formula, space group, system, method, enthalpy relative to the P42/mnm phase [meV/atom]
CSe2, Cmce, at 2 GPa, RPA@r2SCAN, -28.95